thermal ALD of Mo on Mo(110) from MoOF4, then HCHO, doses: 10 Pa for 2 s then 100 Pa for 10 s, with 5 s purges / a mean-field microkinetic model on RPBE//rev-vdW-DF2 (worse than guessing on published processes) (remark: this model missed its lab check; saturation is unsure, as dense layers rebuild the surface; no growth of Mo; that may be false, as this functional puts deposition too far uphill) / net Mo growth per cycle (100 °C) 0.00 atoms/nm²